Formula  Symmetry  Functional  Absorption of a small sphere in water (400 to 700 nm) [μm²/μm³]  Absorption of a small sphere in water (700 to 1350 nm) [μm²/μm³]
BaCu3  Pmmn  r2SCAN  26  5.0
InNbTe2  P-6m2  r2SCAN+rVV10  14  7.5
ScPdSn  P-62m  r2SCAN  17  6.8
Y6CuAl5  Cmmm  r2SCAN  13  3.1
Sr2Pd3P3  Immm  r2SCAN  18  9.9
Sc6CuZn5  Cmmm  r2SCAN  18  8.9
Ba3Ir3In  Cmcm  r2SCAN  15  6.0
Mg3RhBi  Pmma  r2SCAN  16  6.3